DFT results

According to DFT-r2SCAN, the (101) surface of CrMnAs2 in Pmn21 has a surface energy of 0.99 J/m². According to DFT-r2SCAN, a (100) slab of Ag₂CdSiSe₃S in P1 has a surface energy of 0.33 J/m².